Computed values

Q: What does PBE give for a neutral Bi-on-In antisite (site 1 of 2) in BiIn2GaO6 [R3] (30-atom cell, from the pure elements)?
A: The formation enthalpy is 1.24 eV.

Task: estimate the MACE-MPA-0 (machine-learned potential) result for SnCuO2 [Cm] (remark: doubtful: it includes the strain energy of another functional's geometry).
Answer: formation energy from the elements -0.93 eV per atom

Task: estimate the PBEsol result for a neutral Ta-on-W antisite in TaWC2 [P-6m2] (32-atom cell) (remark: doubtful).
Answer: DOS within ~0.4 eV of EF 0.399 states/eV per atom

Q: What does PBEsol give for cubic CuNiPt [F4̄3m, #216]?
A: The maximum site-projected spin moment is 0.692 μB.